crystal & case & theory & remark & result \\
\hline
chlorinated monoclinic HfO2(-111), with 2.3 terminal Cl and 6.9 bridging Cl per nm² & etch step *HfCl2 + *O + HF(g) + HF(g) → *HfCl2-F + *O-H + HF(g) (HF splitting its H-F bond over HfCl2 and O, with a second HF as the proton's relay), at a site where one Hf atom starts bonded to O at 1.98, O at 2.03, O at 2.06, O at 2.17, O at 2.31, Cl at 2.42, Cl at 2.73 Å, 1.31 nm² cell & RPBE//r2SCAN+rVV10 & not checked against measurements; includes the strain of a crowded layer & total adsorption energy of both molecules before reaction, negative if bound -0.24 eV; reaction energy from the separated reactants to the separated products 1.42 eV; reaction energy from the separated reactants to the separated products, at the best site found -0.27 eV; energy of reaction from the isolated reactants to the adsorbed products, without desorption 1.20 eV \\
hydroxylated α-quartz SiO2(0001) (9.7 geminal silanols/nm²) & etch step (*O)Si(OH)3 + H2O(g) + H2O(g) → *OH + H2O(g) + Si(OH)4(g) (H2O breaking the last Si-O back bond, with a second H2O as the proton's relay; once the site has reacted with 1 H2O), 1.44 nm² surface cell & HSE06-D3(BJ)//r2SCAN+rVV10 & not checked against measurements & total adsorption energy of the two co-adsorbed reactants (negative for exothermic adsorption) -1.15 eV; reaction energy from separated reactants to separated products 1.22 eV; reaction energy from separated reactants to separated products at the most favorable site found 0.85 eV; ΔE_rxn from isolated reactants to adsorbed products (before desorption) -0.94 eV \\
dimer-reconstructed Si(100)-(2×1) surface with each dimer atom capped by one H & etch step (*Ge)2(*SiH)SiF + HF(g) + H2O(g) → (*Ge)(*SiH)SiF2 + *GeH + H2O(g) (HF breaking the Si-Ge back bond, with H2O as the proton's relay; Ge in place of two of the site's Si neighbours), 1.18 nm² surface cell & ωB97M-V//r2SCAN+rVV10 & not checked against measurements & total adsorption energy of both molecules before reaction, negative if bound -0.85 eV; reaction energy from the separated reactants to the separated products -0.73 eV; energy of reaction from the isolated reactants to the adsorbed products, without desorption -1.10 eV; product desorption energy 0.37 eV \\
H/Ge(111) at a coverage of one H on every top-layer Ge atom & etch step (*Ge)3GeH + HF(g) + NH3(g) → (*Ge)3GeF + H2(g) + NH3(g) (HF replacing H, with NH3 as the proton's relay), 1.25 nm² surface cell & HSE06-D3(BJ)//r2SCAN+rVV10 with a CCSD(T) cluster correction & not checked against measurements & total adsorption energy of the two co-adsorbed reactants (negative for exothermic adsorption) -0.71 eV; reaction energy from separated reactants to separated products -0.24 eV; ΔE_rxn from isolated reactants to adsorbed products (before desorption) -0.51 eV; energy change on desorption of both gaseous product molecules 0.27 eV \\
β-Si3N4(0001) with 6.0 surface NH2 and 6.0 surface NH species per square nanometre & reaction N-BCl2* + NH3 + NH3 → N-BCl(NH2)* + NH3·HCl (co-reactant's ligand exchange; following N-H* + BCl3 → N-BCl2* + HCl; the grafted B is bonded to one NH of the surface), 1.50 nm² surface cell & r2SCAN+rVV10 & not checked against measurements & E_coads of both molecules before reaction, negative = bound -1.39 eV; energy of reaction from isolated reactants to adsorbed products, before any product desorbs -1.55 eV \\
hydroxylated anatase TiO2(001) bearing 4.7 terminal OH groups per nm² & etch step *Ti + *OH + HF(g) + H2O(g) → *Ti-F + H2O(g) + H2O(g) (HF turning OH into H2O, with H2O as the proton's relay), 1.28 nm² surface cell & ωB97M-V//r2SCAN+rVV10 & not checked against measurements & total adsorption energy of both molecules before reaction, negative if bound -1.29 eV \\
InP(100)-(2×2), ending in P dimers with one H each & etch step *In + *PH + HF(g) + HF(g) → *In-F + *PH-H + HF(g) (HF splitting its H-F bond over In and PH, with a second HF as the proton's relay), 1.39 nm² cell & rev-vdW-DF2//r2SCAN+rVV10 & not checked against measurements & total adsorption energy of both molecules before reaction, negative if bound -0.93 eV; reaction energy from the separated reactants to the separated products -0.52 eV; energy of reaction from the isolated reactants to the adsorbed products, without desorption -1.01 eV; product desorption energy 0.49 eV \\
H-terminated Si0.5Ge0.5(100)-(2×1) surface with one H per dimer atom & etch step (*Ge)2(*SiH)GeH + H2O(g) + H2O(g) → (*Ge)2(*SiH)Ge(OH) + H2(g) + H2O(g) (H2O replacing H, with a second H2O as the proton's relay), 1.22 nm² surface cell & RPBE//r2SCAN+rVV10 & not checked against measurements; one random arrangement of the alloy & total adsorption energy of both molecules before reaction, negative if bound 0.13 eV; reaction energy from the separated reactants to the separated products 0.11 eV; energy of reaction from the isolated reactants to the adsorbed products, without desorption 0.08 eV; energy required to desorb both product molecules into the gas phase 0.02 eV \\
slab of AlN(0001) passivated with NH2 on ¾ of its uppermost Al atoms and NH3 on the remaining ¼ & etch step *Al + *NH2 + HCl(g) + H2O(g) → *Al-Cl + H2O(g) + NH3(g) (HCl turning NH2 into NH3, with H2O as the proton's relay), 1.00 nm² surface cell & r2SCAN+rVV10 & not checked against measurements; the polar slab has an unscreened field & total adsorption energy of both molecules before reaction, negative if bound -0.92 eV; reaction energy from the separated reactants to the separated products -1.10 eV; energy of reaction from the isolated reactants to the adsorbed products, without desorption -1.80 eV; energy required to desorb both product molecules into the gas phase 0.70 eV \\
fluorinated rutile GeO2(110), with 5.6 terminal F and 5.6 bridging F per nm² & etch step *GeF + *O + HF(g) + H2O(g) → *GeF-F + *O-H + H2O(g) (HF splitting its H-F bond over GeF and O, with H2O as the proton's relay), 1.07 nm² cell & HSE06-D3(BJ)//r2SCAN+rVV10 & not checked against measurements; sensitive to the slab's thickness & total adsorption energy of both molecules before reaction, negative if bound -0.82 eV \\